α-elemental magnesium, P in dilute solid solution | PBEsol | heat of solution of phosphorus on the magnesium sublattice -0.10 eV | heat of solution of phosphorus on the magnesium sublattice at the solubility limit 1.54 eV | change in supercell volume on replacing one magnesium atom with phosphorus -14.2 Å³